monoclinic SrBiO₂(NO₃) [Cm], free holes
functional: r2SCAN+SOC
Seebeck coefficient at 600 K (doping 1e+18 per cm³): 692 μV/K
Seebeck coefficient at 600 K (doping 1e+19 per cm³): 494 μV/K
Seebeck coefficient at 600 K (doping 1e+20 per cm³): 298 μV/K
Seebeck coefficient at 600 K (doping 1e+21 per cm³): 120 μV/K

La5YN6 [C2/m], electrons
functional: HSE06+SOC
Seebeck coefficient at 600 K (doping 1e+18 per cm³): -539 μV/K
Seebeck coefficient at 600 K (doping 1e+19 per cm³): -346 μV/K
Seebeck coefficient at 600 K (doping 1e+20 per cm³): -163 μV/K
Seebeck coefficient at 600 K (doping 1e+21 per cm³): -45 μV/K

scheelite-type YVO₄ [I4₁/a], free carriers (electrons)
functional: HSE06+SOC
Seebeck coefficient at 600 K (doping 1e+18 per cm³): -820 μV/K
Seebeck coefficient at 600 K (doping 1e+19 per cm³): -621 μV/K
Seebeck coefficient at 600 K (doping 1e+20 per cm³): -423 μV/K
Seebeck coefficient at 600 K (doping 1e+21 per cm³): -230 μV/K

cubic Cu₆SnWS₈ [F-43m], free holes
functional: r2SCAN+SOC
remark: The undoped crystal's own electrons and holes change the coefficient by 10 μV/K or more up to 10¹⁸ per cm³ at 600 K and up to 10¹⁹ at 900 K, and the second set's often at heavier doping and lower temperature too. Those values hang on the gap, and on giving electrons and holes the same relaxation time. r2SCAN usually makes a gap too narrow. HSE06 gives these bands a gap of 1.60 eV
Seebeck coefficient at 600 K (doping 1e+18 per cm³): 712 μV/K
Seebeck coefficient at 600 K (doping 1e+19 per cm³): 524 μV/K
Seebeck coefficient at 600 K (doping 1e+20 per cm³): 328 μV/K
Seebeck coefficient at 600 K (doping 1e+21 per cm³): 147 μV/K

Ca3MoO6 [P21/c], holes
functional: r2SCAN+SOC
remark: The holes are so heavy that they may hop rather than move in bands, which the calculation assumes
Seebeck coefficient at 600 K (doping 1e+18 per cm³): 831 μV/K
Seebeck coefficient at 600 K (doping 1e+19 per cm³): 632 μV/K
Seebeck coefficient at 600 K (doping 1e+20 per cm³): 434 μV/K
Seebeck coefficient at 600 K (doping 1e+21 per cm³): 235 μV/K

monoclinic GaAlSe₃ [Cc], free holes
functional: HSE06+SOC
Seebeck coefficient at 600 K (doping 1e+18 per cm³): 673 μV/K
Seebeck coefficient at 600 K (doping 1e+19 per cm³): 476 μV/K
Seebeck coefficient at 600 K (doping 1e+20 per cm³): 283 μV/K
Seebeck coefficient at 600 K (doping 1e+21 per cm³): 111 μV/K

Ge2SeS [P21/m], holes
functional: r2SCAN+SOC
remark: The undoped crystal's own electrons and holes change the coefficient by 10 μV/K or more up to 10¹⁸ per cm³ at 900 K, and the second set's often at heavier doping and lower temperature too. Those values hang on the gap, and on giving electrons and holes the same relaxation time. r2SCAN usually makes a gap too narrow. HSE06 gives these bands a gap of 1.52 eV
Seebeck coefficient at 600 K (doping 1e+18 per cm³): 649 μV/K
Seebeck coefficient at 600 K (doping 1e+19 per cm³): 452 μV/K
Seebeck coefficient at 600 K (doping 1e+20 per cm³): 263 μV/K
Seebeck coefficient at 600 K (doping 1e+21 per cm³): 102 μV/K

monoclinic La₂AgP₂O [C2/m], free carriers (electrons)
functional: r2SCAN+SOC
remark: The undoped crystal's own electrons and holes change the coefficient by 10 μV/K or more up to 10¹⁹ per cm³ at 600 K and up to 10²⁰ at 900 K, and the second set's often at heavier doping and lower temperature too. Those values, of which some even have their sign reversed, hang on the gap, and on giving electrons and holes the same relaxation time. r2SCAN usually makes a gap too narrow. HSE06 gives these bands a gap of 0.57 eV
Seebeck coefficient at 600 K (doping 1e+18 per cm³): -78 μV/K
Seebeck coefficient at 600 K (doping 1e+19 per cm³): -312 μV/K
Seebeck coefficient at 600 K (doping 1e+20 per cm³): -181 μV/K
Seebeck coefficient at 600 K (doping 1e+21 per cm³): -54 μV/K

cubic Cs₂TlBiF₆ [Fm-3m], free holes
functional: r2SCAN+SOC
Seebeck coefficient at 600 K (doping 1e+18 per cm³): 464 μV/K
Seebeck coefficient at 600 K (doping 1e+19 per cm³): 270 μV/K
Seebeck coefficient at 600 K (doping 1e+20 per cm³): 107 μV/K

hexagonal DyCuGe [P6₃mc], free carriers (electrons)
functional: r2SCAN+SOC
remark: The undoped crystal's own electrons and holes change the coefficient by 10 μV/K or more up to 10²¹ per cm³ at 300 K, up to 10²¹ at 600 K and up to 10²¹ at 900 K, and the second set's often at heavier doping and lower temperature too. Those values hang on the overlap, and on giving electrons and holes the same relaxation time. r2SCAN can close a real gap. In the DFT code and without spin-orbit coupling, HSE06 gives these bands no gap
Seebeck coefficient at 600 K (doping 1e+18 per cm³): -27 μV/K
Seebeck coefficient at 600 K (doping 1e+19 per cm³): -27 μV/K
Seebeck coefficient at 600 K (doping 1e+20 per cm³): -28 μV/K
Seebeck coefficient at 600 K (doping 1e+21 per cm³): -31 μV/K

triclinic CdH₁₀C₈O₁₂ [P-1], free holes
functional: r2SCAN+SOC
Seebeck coefficient at 600 K (doping 1e+18 per cm³): 739 μV/K
Seebeck coefficient at 600 K (doping 1e+19 per cm³): 540 μV/K
Seebeck coefficient at 600 K (doping 1e+20 per cm³): 342 μV/K
Seebeck coefficient at 600 K (doping 1e+21 per cm³): 138 μV/K

tetragonal ZnIn₂GeN₄ [I-42m], free carriers (electrons)
functional: r2SCAN+SOC
remark: The undoped crystal's own electrons and holes change the coefficient by 10 μV/K or more up to 10¹⁸ per cm³ at 900 K, and the second set's often at heavier doping and lower temperature too. Those values hang on the gap, and on giving electrons and holes the same relaxation time. r2SCAN usually makes a gap too narrow. HSE06 gives these bands a gap of 1.54 eV
Seebeck coefficient at 600 K (doping 1e+18 per cm³): -292 μV/K
Seebeck coefficient at 600 K (doping 1e+19 per cm³): -126 μV/K

orthorhombic CsPO₂F₂ [Pnma], free carriers (electrons)
functional: HSE06+SOC
Seebeck coefficient at 600 K (doping 1e+18 per cm³): -496 μV/K
Seebeck coefficient at 600 K (doping 1e+19 per cm³): -300 μV/K
Seebeck coefficient at 600 K (doping 1e+20 per cm³): -126 μV/K

monoclinic CaSn(AsO₄)₂ [C2/m], free holes
functional: HSE06+SOC
Seebeck coefficient at 600 K (doping 1e+18 per cm³): 754 μV/K
Seebeck coefficient at 600 K (doping 1e+19 per cm³): 556 μV/K
Seebeck coefficient at 600 K (doping 1e+20 per cm³): 358 μV/K
Seebeck coefficient at 600 K (doping 1e+21 per cm³): 164 μV/K

monoclinic AgCuTiTe₃ [C2/m], free holes
functional: HSE06+SOC
Seebeck coefficient at 600 K (doping 1e+18 per cm³): 216 μV/K
Seebeck coefficient at 600 K (doping 1e+19 per cm³): 383 μV/K
Seebeck coefficient at 600 K (doping 1e+20 per cm³): 213 μV/K
Seebeck coefficient at 600 K (doping 1e+21 per cm³): 68 μV/K

monoclinic K₃BAs₂ [C2/c], free holes
functional: r2SCAN+SOC
Seebeck coefficient at 600 K (doping 1e+18 per cm³): 641 μV/K
Seebeck coefficient at 600 K (doping 1e+19 per cm³): 443 μV/K
Seebeck coefficient at 600 K (doping 1e+20 per cm³): 255 μV/K
Seebeck coefficient at 600 K (doping 1e+21 per cm³): 112 μV/K